First-principles data

| compound | symmetry | method | result |
|---|---|---|---|
| In1 Pt2 Sn1 Sr1 | P2_1/m | r2SCAN | electric field gradient Vzz at Sr 3.06 ×10²¹ V/m²; quadrupole asymmetry parameter for strontium 0.71; unsigned quadrupole coupling constant (QCC) of Sr 22.5 MHz; highest nuclear quadrupole resonance frequency of strontium 3.60 MHz; electric field gradient Vzz at In 1.08 ×10²¹ V/m²; quadrupole asymmetry parameter for indium 0.83 |
| BaYCuO3 | Cmcm | r2SCAN | n(O 2p) per atom summed over filled states 5.1; centre of gravity of the occupied O 2p states with respect to the top of the valence band -2.68 eV |
| Lu1 O13 Pb4 Sb3 | R3m | r²SCAN shifted to the HSE06 gap | RI (long-wavelength limit) 2.18; optical dielectric constant 4.77; refractive index at 589 nm 2.27; long-wavelength refractive-index anisotropy 0.012; Δn(589 nm) 0.016; direct optical absorption onset E_onset at 1 μm⁻¹ 3.06 eV |
| Ag1 As1 Ba1 Te3 | P2_1/m | r²SCAN+rVV10 | electron effective mass along [010] 0.12 m_e; me* at 2° from a 0.50 m_e; electron effective mass along a direction 2° from the reciprocal axis c* 5.2 m_e |
| TiPd4Zn2Ga | P4/mmm | r2SCAN | n(Ti 3d) per atom summed over filled states 2.8; centroid of the occupied Ti 3d PDOS (EF = 0) -2.40 eV; n(Pd 4d) per atom summed over filled states 9.4; centroid of the occupied Pd 4d PDOS (EF = 0) -3.75 eV; n(Zn 3d) per atom summed over filled states 10; centroid of the occupied Zn 3d PDOS (EF = 0) -7.59 eV |
| B4 Co1 Hf1 | Pbam | r2SCAN | density of electronic states at εF 0.30 per eV per atom |
| C14H15N5O6 | Pc | r²SCAN+rVV10 | nearest-neighbour H–O distance 0.98 Å; nearest-neighbour H–N distance 1.05 Å; nearest-neighbour C–H distance 1.07 Å; nearest-neighbour C–O distance 1.21 Å; nearest-neighbour O–N distance 1.24 Å; nearest-neighbour C–N distance 1.29 Å |
| As1 Na1 O8 V2 | C2/m | r²SCAN shifted to the HSE06 gap | RI (long-wavelength limit) 1.96; optical dielectric constant 3.84; refractive index at 589 nm 2.01; long-wavelength refractive-index anisotropy 0.109; Δn(589 nm) 0.114; Abbe no. 25 |